Computed values

Compound	Space group	Case	Functional	Remark	Result
Ta2W2Mo3	C2/m	(110) surface, 8.7 Å film	r2SCAN meta-GGA	-	surface formation energy 3.42 J/m^2
HgTe2Zn (11-20)	R3m	4.5 Å thick film	PBE+D3(BJ)	-	calculated E_gap 1.65 eV
hexagonal O3W	P6/mmm	V_O^0 (site 1 of 2), 24-atom supercell	DFT (PBE)	doubtful: the moment doesn't fit the electron count, so bands are partly filled on this k-mesh	total spin moment per cell 0.673 μB; maximum local spin moment 0.176 μB
O2Zr	P42/nmc	V_Zr^0, 24-atom supercell	HSE03	doubtful	total spin moment per cell 4 μB